Computed values

| formula | system | functional | remark | Fermi level position above the ZnO VBM where the stable charge state changes between 0 and -1 [eV] |
|---|---|---|---|---|
| interstitial H near the interface of amorphous Al2O3 on ZnO(11-20) | 2.3 Å into the ZnO from interface 1, bonded to 1 O at charge +1, bonded to 2 Zn at charge -1 | TASK | one site in one model; a metastable level in HSE06; the same calculation in HSE06 missed its lab check | 0.54 |